Q: What does DFT (r2SCAN) give for a (110)-oriented surface of Ti2CrZn (P4/mmm) (10.8 Å slab)?
A: The work function Φ is 4.5 eV.

Task: estimate the hybrid DFT (HSE06) result for a film, in (100) orientation, of CaPdAgSi2 (roughly 10 Å in thickness, outermost Ag sites occupied by Au).
Answer: work function Φ 4.2 eV

Task: estimate the DFT-PBEsol result for the (100) surface of Rh4CoNi4 (I4/mmm) (7.6 Å film).
Answer: work function Φ 4.7 eV

Q: What does DFT (r2SCAN) give for a (100)-oriented surface of Pt2AuGa2 (P4/mbm) (3.7 Å slab) (remark: doubtful)?
A: The work function Φ is 4.8 eV.

Task: estimate the r²SCAN+D3(BJ) result for a 2D sheet of MoReS3Se (P2/m) (1 ML) (remark: doubtful).
Answer: work function Φ 4.8 eV

Task: estimate the DFT (LDA) result for a (311)-oriented surface of L12 NbRh3 (7.0 Å slab).
Answer: work function Φ 4.4 eV

Task: estimate the DFT-PBEsol result for a (11-20)-oriented surface of InGeTe2 (R-3m) (8.5 Å slab).
Answer: work function Φ 4.5 eV

Q: What does BLYP give for a (10-11)-oriented surface of La6Al7 (R-3m) (14.9 Å slab)?
A: The work function Φ is 1.9 eV.

Q: What does optB88-vdW give for a (010)-oriented surface of WPt5 (Cmmm) (5.9 Å slab)?
A: The work function Φ is 5.0 eV.

Q: What does DFT (r2SCAN) give for a (101)-oriented surface of CaAgF4 (I4_1/a) (9.9 Å slab)?
A: The work function Φ is 7.0 eV.

Q: What does optB86b-vdW give for a (100)-oriented surface of CoPtNi2 (I4/mmm) (9.0 Å slab)?
A: The work function Φ is 5.2 eV.

Q: What does r²SCAN+rVV10 give for a (110)-oriented surface of NbPd3Zn2 (P4/mmm) (4.0 Å slab)?
A: The work function Φ is 4.5 eV.